| Compound | Space group | Functional | Wavelength of the dip in R(λ) [nm] | R_min at the reflectivity dip [%] |
|---|---|---|---|---|
| TiV2Fe3 | P4/mmm | r2SCAN | 510 | 47 |